Compound	Symmetry	System	Method	Remark	d_min(Ba–O), q = +2 [angstrom]	Ba dopant offset from the lattice site at q = +2 [angstrom]	d_min(Ba–O), q = -2 [angstrom]	Ba dopant offset from the lattice site at q = -2 [angstrom]
HfZrO4 (HZO)	Cmmm	substitutional barium on the zirconium site (Ba_Zr)	DFT-HSE06	this charge state isn't settled	2.36	0.73	2.40	0.35